Simulation summary

Within rVV10, CrGa2S4 in P-3m1 (+0.75% biaxial strain in the (0001) plane) is found to have a net spin moment of 0.49 μB/atom.
VCu3 in No. 221 was studied in DFT (LDA), where its net spin moment equals 0.71 μB/atom.
Within DFT-PBEsol, InScTi2Ag2 in I4mm is found to have a net spin moment of 0.22 μB/atom.
PbCoCu2O4 in No. 123 was studied in mTASK, where its net spin moment equals 0.31 μB/atom.
Within DFT-HSE06, LiRh2NiC in No. 123 (on the lattice of MgRh2NiC) is found to have a net spin moment of 0.24 μB/atom.
Within DFT-r2SCAN, MnGa2Se4 in I-42m is found to have a net spin moment of 0.00 μB/atom.
Ta2CrMn3 in R-3m was studied in DFT-r2SCAN (remark: doubtful), where its net spin moment equals 0.75 μB/atom.
Within DFT-PBEsol, MnFeNi in No. 44 (remark: doubtful) is found to have a net spin moment of 0.01 μB/atom.
Within r2SCAN+SOC, TiZrVSe6 in No. 146 is found to have a net spin moment of 0.13 μB/atom.
Within PBEsol+SOC, Tl2VF6 in No. 225 is found to have a net spin moment of 0.11 μB/atom.
LiInMn2Sn2 in Imma was studied in DFT-r2SCAN (remark: doubtful: two programs disagree under PBEsol), where its net spin moment equals 1.30 μB/atom.
NiO in R-3m (-2.25% uniaxial strain along [11-20]) was studied in DFT-r2SCAN, where its net spin moment equals 0.00 μB/atom.
Within DFT-PBEsol, Pd7Co in No. 225 is found to have a net spin moment of 0.58 μB/atom.
ZrMoSe4 in No. 12 was studied in optB86b-vdW, where its net spin moment equals 0.14 μB/atom.
Rb2MnF5Br in No. 107 was studied in PBEsol+SOC, where its net spin moment equals 0.33 μB/atom.
Within DFT-HSE06, Mo2MnS2Se4 in No. 156 (remark: not the ground state) is found to have a net spin moment of 0.33 μB/atom.
MnPtNi4 in Cmmm (+0.75% uniaxial strain along [100]) was studied in r2SCAN+rVV10, where its net spin moment equals 1.17 μB/atom.
CaGd2InS in No. 123 was studied in DFT-r2SCAN (remark: not the ground state), where its net spin moment equals 2.96 μB/atom.
Sr2Cr3As2O2 in No. 119 (-3% biaxial strain in the (001) plane) was studied in HSEsol, where its net spin moment equals 0.39 μB/atom.
PdNi2Al in No. 123 was studied in HISS (remark: doubtful: the cell isn't fully relaxed), where its net spin moment equals 0.34 μB/atom.
vanadium diselenide (VSe2) in No. 160 (at 4 GPa) was studied in MGGAC, where its net spin moment equals 0.33 μB/atom.
V3S5Se in No. 156 was studied in DFT (LDA), where its net spin moment equals 0.17 μB/atom.
Within DFT-r2SCAN, Mn4Pd3Cu in No. 123 (remark: not the ground state) is found to have a net spin moment of 2.23 μB/atom.
Within DFT-PBEsol, FeNbF6 in No. 225 is found to have a net spin moment of 0.38 μB/atom.